Calculated properties

| formula | space group | theory | result | experimental value |
|---|---|---|---|---|
| TaOs₄Al₃ | I4/mmm | r2SCAN | density 15.01 g/cc; energy above the convex hull of competing phases 12 meV/atom; cohesive energy 6.95 eV per atom; N(E_F) 0.56 per eV per atom | - |
| KInO₂ | R3̄m | r²SCAN+rVV10 | density 5.40 g/cc; energy above the convex hull of competing phases -136 meV/atom; cohesive energy 4.20 eV per atom | - |
| Ti₅Re₂B₆ | Cmmm | r2SCAN | density 8.21 g/cc; energy above the convex hull of competing phases 37 meV/atom; cohesive energy 6.74 eV per atom; N(E_F) 0.31 per eV per atom | - |
| Zr₃P | Pnma | PBEsol | density 6.58 g/cc; energy above the convex hull of competing phases 26 meV/atom; N(E_F) 0.90 per eV per atom | - |
| V2WC2 | P63mc | r2SCAN | density 9.66 g/cc; energy above the convex hull of competing phases 138 meV/atom; cohesive energy 6.87 eV per atom; N(E_F) 0.45 per eV per atom | - |
| Fe8Co5B2 | I41/amd | r2SCAN | density 7.95 g/cc; energy above the convex hull of competing phases 11 meV/atom; cohesive energy 5.11 eV per atom; N(E_F) 0.34 per eV per atom | - |
| α-cristobalite SiO₂ | P4₁2₁2 | r2SCAN | density 2.31 g/cc; energy above the convex hull of competing phases 7 meV/atom; cohesive energy 6.46 eV per atom | density 2.3 g/cm³ (cristobalite, tetragonal), cohesive energy 6.4 eV per atom (α-cristobalite) |
| Ta₃WNiSi | Cmm2 | PBEsol | density 14.85 g/cc; energy above the convex hull of competing phases 54 meV/atom; N(E_F) 0.79 per eV per atom | - |